{"compound": "fluorinated β-Ga2O3(010), θ(F) = 11.6 nm⁻²", "system": "ligand transfer F* + SiCl2(CH3)2 → Cl* + SiFCl(CH3)2, which hands Cl to a top Ga atom (originally bonded to 3 F and 2 O), surface area of 1.37 nm² per cell", "method": "HSE06-D3(BJ)//r2SCAN+rVV10", "remark": "r2SCAN+rVV10 missed its lab check on barriers; the surface is metastable, as it has a lower form", "activation barrier (from the adsorbed state) [eV]": 0.17, "transition-state energy (relative to the separated reactants) [eV]": -0.74, "reverse barrier (from the adsorbed products) [eV]": 0.46}
{"compound": "α-cristobalite SiO2(101) at a hydroxyl coverage of 4.9 nm⁻² (one OH per silanol Si)", "system": "reaction O-B(OiPr)2* + H2O → O-B(OH)(OiPr)* + iPrOH (co-reactant's ligand exchange; following O-H* + B(OiPr)3 → O-B(OiPr)2* + iPrOH; the grafted B is bonded to one O of the surface), in-plane supercell area of 1.63 nm²", "method": "HSE06-D3(BJ)//r2SCAN+rVV10 with a CCSD(T) cluster correction", "remark": "r2SCAN+rVV10 missed its lab check on barriers", "activation barrier (from the adsorbed state) [eV]": 0.88, "transition-state energy (relative to the separated reactants) [eV]": 0.28, "reverse barrier (from the adsorbed products) [eV]": 0.61, "overall barrier (largest rise from any state to a later one, desorption included) [eV]": 1.15}
{"compound": "F-terminated Si(100)-(2×1), one F per dimer atom", "system": "etch step F(g) → F (on its neighbour Si), with the surface's Si-Si parted (the first reaction of F• near the C-Si back bond of (*Si)2CF2; once the site has reacted with 1 F2; C in place of the reacting Si atom), surface area of 1.18 nm² per cell", "method": "RPBE//r2SCAN+rVV10", "remark": "r2SCAN+rVV10 missed its lab check on barriers; a barrierless path may exist; a lower path may exist; another bond may react more easily; its electronic state is in doubt; semilocal DFT tends to lower or remove radicals' barriers; the etchant has already bound at the start; the path was followed in a higher electronic state; the saddle may be that of another motion", "activation barrier (from the start of the path) [eV]": 0.34, "transition-state energy (relative to the separated reactants) [eV]": -2.56}
{"compound": "GaN(10-10), with one F on each top Ga and one H on each top N", "system": "etch step *GaF + HF(g) → *GaF-F + H (on 1 N) (HF splitting its H-F bond), 0.99 nm² cell", "method": "HSE06-D3(BJ)//r2SCAN+rVV10", "remark": "not checked against measurements; a higher saddle may lie on the way; the saddle covers only a later part of the step", "activation barrier (from the adsorbed state) [eV]": 1.95, "transition-state energy (relative to the separated reactants) [eV]": 1.41}
{"compound": "Si0.5Ge0.5(100)-(2×1), with one F on each dimer atom", "system": "etch step (*Si)GeF3 + *Ge-F → *Si + *Ge + GeF4(g) (GeF4 leaving, with a neighbour's F; once the site has reacted with 2 F2), at the Ge that starts bonded to F at 1.70, F at 1.76, F at 1.76, F at 2.27 and Si at 2.37 Å, whose 2.37 Å bond breaks, 1.22 nm² cell", "method": "rev-vdW-DF2//r2SCAN+rVV10", "remark": "r2SCAN+rVV10 missed its lab check on barriers; a higher saddle may lie on the way; one random arrangement of the alloy; the saddle covers only a later part of the step", "activation barrier [eV]": 1.43, "overall barrier (largest rise from any state to a later one, desorption included) [eV]": 1.43}
{"compound": "NH2/NH-terminated β-Si3N4(0001) (6.0 and 6.0 nm⁻², respectively)", "system": "etch step (*N)2(*NH)Si(NH2) + HF(g) + H2O(g) → (*N)2SiF(NH2)···*NH2 + H2O(g) (HF adding across the Si-N back bond (to *NH), with H2O as the proton's relay), surface area of 1.50 nm² per cell", "method": "HSE06-D3(BJ)//r2SCAN+rVV10", "remark": "r2SCAN+rVV10 missed its lab check on barriers; a lower path may exist", "activation barrier (from the adsorbed state) [eV]": 1.36, "transition-state energy (relative to the separated reactants) [eV]": -0.01, "reverse barrier (from an intermediate) [eV]": 0.65}
{"compound": "a-GeSe", "system": "reaction Ge-Se + H2O → Ge-OH + H-Se of one molecule with one Ge-Se bond, arithmetic mean across 2 typical bonds", "method": "r2SCAN on r2SCAN+rVV10 geometries", "remark": "barely checked against measurements; a learned potential made the glass; probably about 0.2 eV too low, to judge by coupled cluster on molecules; many such bonds gave no path; at some sites it includes the molecule's move from another atom, where it may react more easily", "activation barrier (from the molecule's lowest state beside the bond) [eV]": 1.34}
{"compound": "Ge(100)-(2×1):H, one H per surface dimer atom", "system": "reaction Ge-H* + SiCl4 → Ge-Cl* + SiHCl3 (ligand's swap with surface hydrogen), A = 1.28 nm² per surface cell", "method": "r2SCAN+rVV10", "remark": "not checked against measurements", "activation barrier (from the adsorbed state) [eV]": 1.50, "transition-state energy (relative to the separated reactants) [eV]": 1.16, "reverse barrier (from the adsorbed products) [eV]": 1.38, "overall barrier (largest rise from any state to a later one, desorption included) [eV]": 1.50}
{"compound": "H-terminated 4H-SiC(0001) (one H per surface Si atom)", "system": "etch step (*C)3Si• + NF3(g) → (*C)3SiF + NF2(g) (the dangling bond taking F from NF3), simulation cell of 0.98 nm²", "method": "HSE06-D3(BJ)//r2SCAN+rVV10 with a CCSD(T) cluster correction", "remark": "this method missed its lab check on barriers; on the hexagonally stacked one of this polytype's two terraces; semilocal DFT tends to lower or remove radicals' barriers", "activation barrier (from the adsorbed state) [eV]": 0.31, "transition-state energy (relative to the separated reactants) [eV]": 0.19, "reverse barrier (from an intermediate) [eV]": 4.58, "overall barrier (largest rise from any state to a later one, desorption included) [eV]": 0.31}
{"compound": "H/AlN(0001), with the reaction site excluded from the H coverage", "system": "reaction H2(g) + C2H5* → H* + C2H6(g) (exchange with a surface group; the molecule's H atom bonds to the surface group's C atom, and the rest of the molecule stays on the surface) at a surface Al atom, H adatoms at 0.75 per surface atom, one of them on an adjacent Al, 1.00 nm² cell", "method": "r2SCAN+rVV10", "remark": "not checked against measurements; a higher saddle may lie on the way", "activation barrier (from the adsorbed state) [eV]": 0.90, "transition-state energy (relative to the separated reactants) [eV]": 0.50}
{"compound": "InF3(01-12)", "system": "ligand transfer F* + HCOOH → HCOO* + HF, which hands HCOO to a top In atom (originally bonded to 6 F), 1.17 nm² cell", "method": "HSE06-D3(BJ)//r2SCAN+rVV10", "remark": "r2SCAN+rVV10 missed its lab check on barriers; a lower path may exist; the barrier may be largely the molecule's release from another site", "activation barrier (from the adsorbed state) [eV]": 1.16, "transition-state energy (relative to the separated reactants) [eV]": 0.03, "reverse barrier (from the adsorbed products) [eV]": 0.30}
{"compound": "bare bixbyite Y2O3(111)", "system": "etch step *Y + *OH + HBr(g) → *Y-Br + H2O(g) (HBr turning OH into H2O; once the site has reacted with 1 HBr), 1.94 nm² cell", "method": "r2SCAN+rVV10", "remark": "not checked against measurements", "activation barrier (from the adsorbed state) [eV]": 0.47, "transition-state energy (relative to the separated reactants) [eV]": 0.13, "reverse barrier (from the adsorbed products) [eV]": 1.16, "overall barrier (largest rise from any state to a later one, desorption included) [eV]": 0.65}
{"compound": "amorphous HfF4", "system": "ligand transfer F* + Ga(CH3)3 → CH3* + GaF(CH3)2, which hands CH3 to a top Hf atom (originally bonded to 6 F), 1.39 nm² cell", "method": "rev-vdW-DF2//r2SCAN+rVV10", "remark": "r2SCAN+rVV10 missed its lab check on barriers; a higher saddle may lie on the way; one site of one small amorphous model", "activation barrier (from the adsorbed state) [eV]": 0.04, "transition-state energy (relative to the separated reactants) [eV]": -0.66, "reverse barrier (from the adsorbed products) [eV]": 0.04}
{"compound": "fluorinated α-Al2O3(1-102), with 8.2 terminal F and 8.2 bridging F per nm²", "system": "etch step *AlF + *O + HF(g) + HF(g) → *AlF-F + *O-H + HF(g), where F is shared with Al (HF splitting its H-F bond over AlF and O, with a second HF as the proton's relay), at a site with one Al that starts bonded to O at 1.83, O at 1.85, O at 1.88, O at 1.94, O at 2.00 and F at 1.93 Å, 1.22 nm² cell", "method": "RPBE//r2SCAN+rVV10", "remark": "not checked against measurements; a barrierless path may exist; a higher saddle may lie on the way; the barrier may be largely the molecule's release from another site; the saddle covers only a later part of the step; the surface is metastable, as it has a lower form", "activation barrier (from the adsorbed state) [eV]": 2.15, "transition-state energy (relative to the separated reactants) [eV]": 0.90}
{"compound": "adsorbate-free Ru(10-10)", "system": "etch step HF(g) → F (on 1 Ru) + H (on 3 Ru) (HF breaking its H-F bond), surface area of 0.92 nm² per cell", "method": "r2SCAN+rVV10", "remark": "not checked against measurements; r2SCAN+rVV10's magnetism here may be an artefact", "activation barrier (from the adsorbed state) [eV]": 0.31, "reverse barrier [eV]": 0.98}
{"compound": "bare germanium (001) wafer surface, 2×1 reconstructed", "system": "reaction SnH4(g) → SnH3* + H* (dissociative adsorption; SnH3 goes to the Sn atom and H to the Ge atom) at the two atoms of one dimer (bare Ge and bare Sn), A = 2.56 nm² per surface cell", "method": "HSE06-D3(BJ)//r2SCAN+rVV10", "remark": "r2SCAN+rVV10 missed its lab check on barriers; one fragment hasn't reached its own site", "activation barrier (from the adsorbed state) [eV]": 0.22, "transition-state energy (relative to the separated reactants) [eV]": -0.46, "overall barrier (largest rise from any state to a later one) [eV]": 0.22}
{"compound": "otherwise H-covered diamond(001)-2×1", "system": "reaction H(g) + SiH2Cl* → SiH2* + HCl(g) (abstraction by a radical) at a surface C atom, a neighbouring C bears H, 1.01 nm² cell", "method": "r2SCAN+rVV10", "remark": "this method missed its lab check on barriers", "activation barrier (from the adsorbed state) [eV]": 0.57, "transition-state energy (relative to the separated reactants) [eV]": 0.48, "reverse barrier (from the adsorbed products) [eV]": 0.37, "overall barrier (largest rise from any state to a later one, desorption included) [eV]": 0.57}
{"compound": "hydroxylated cubic bixbyite In2O3(111) with 3.4 bridging OH groups per nm²", "system": "reaction O-InMe2* + O3 → O-InMe(OOOMe)* (oxidant's insertion; following O-H* + InMe3 → O-InMe2* + CH4; the grafted In is bonded to one O and one OH of the surface), A = 1.78 nm² per surface cell", "method": "ωB97M-V//r2SCAN+rVV10", "remark": "not checked against measurements; a barrierless path may exist; one determinant describes ozone poorly; the saddle may be that of another motion; the surface has already gained unpaired spins", "activation barrier (from the adsorbed state) [eV]": 0.14}
{"compound": "α-AlF3(01-12) at its fivefold site", "system": "ligand transfer F* + SiBr4 → Br* + SiFBr3, which hands Br to a top Al atom (originally bonded to 5 F), 1.92 nm² cell", "method": "ωB97M-V//r2SCAN+rVV10", "remark": "r2SCAN+rVV10 missed its lab check on barriers", "activation barrier (from the adsorbed state) [eV]": 0.15, "transition-state energy (relative to the separated reactants) [eV]": -0.54, "reverse barrier (from the adsorbed state) [eV]": 0.14}
{"compound": "otherwise clean GaP(110) surface", "system": "reaction PH3(g) + CH3* → PH2* + CH4(g) (exchange with a surface group; the molecule's H atom bonds to the surface group's C atom, and the rest of the molecule stays on the surface) at a surface Ga atom, H on an adjacent P atom, 1.25 nm² surface cell", "method": "RPBE//r2SCAN+rVV10", "remark": "not checked against measurements", "activation barrier (from the adsorbed state) [eV]": 1.19, "transition-state energy (relative to the separated reactants) [eV]": 0.94, "reverse barrier (from the adsorbed products) [eV]": 1.42}
{"compound": "otherwise bare GaSb(110)", "system": "reaction H* + H* → H2(g) (recombinative desorption) at two top atoms that face each other across a trough (Ga-H and Sb-H), A = 1.58 nm² per surface cell", "method": "RPBE//r2SCAN+rVV10", "remark": "r2SCAN+rVV10 missed its lab check on barriers", "activation barrier [eV]": 0.54, "reverse barrier (from the adsorbed products) [eV]": 1.11}
{"compound": "otherwise H-terminated Ge(001)-(2×1)", "system": "reaction Ge2H6(g) → GeH3* + GeH3* (dissociative adsorption; GeH3 goes to the Ge atom and GeH3 to the Ga atom) at the two atoms of one dimer (bare Ge and bare Ga), A = 2.56 nm² per surface cell", "method": "HSE06-D3(BJ)//r2SCAN+rVV10 with a ωB97M-V cluster correction", "remark": "r2SCAN+rVV10 missed its lab check on barriers", "activation barrier (from the adsorbed state) [eV]": 1.00, "transition-state energy (relative to the separated reactants) [eV]": 0.34, "overall barrier (largest rise from any state to a later one) [eV]": 1.00}
{"compound": "a-Si2N2O", "system": "reaction Si-N + HCl → Si-Cl + H-N of one molecule with one Si-N bond, at the bond giving the lowest saddle point located", "method": "r2SCAN on r2SCAN+rVV10 geometries", "remark": "barely checked against measurements; a learned potential made the glass; probably about 0.2 eV too low, to judge by coupled cluster on molecules; the molecule may have easier ways to react; the attacked bond doesn't fully break", "activation barrier (from the molecule's lowest state beside the bond) [eV]": 0.11}
{"compound": "unpassivated clean AlAs(110) surface", "system": "reaction Ga(C2H5)3(g) → Ga(C2H5)2* + C2H5* (dissociative adsorption; Ga(C2H5)2 goes to the As atom and C2H5 to the Al atom) at two bonded surface atoms (bare Al and bare As), A = 1.36 nm² per surface cell", "method": "HSE06-D3(BJ)//r2SCAN+rVV10", "remark": "r2SCAN+rVV10 missed its lab check on barriers; a lower path may exist", "activation barrier (from the adsorbed state) [eV]": 0.30, "transition-state energy (relative to the separated reactants) [eV]": -1.52, "reverse barrier [eV]": 0.68, "overall barrier (largest rise from any state to a later one) [eV]": 0.30}